First-principles data

LaPt2Al2 (P4/mmm)
functional: MACE-MPA-0 (machine-learned potential)
formation enthalpy: -1.04 eV per atom

ScNbGa (P4/nmm)
functional: OFR2
formation enthalpy: -0.47 eV per atom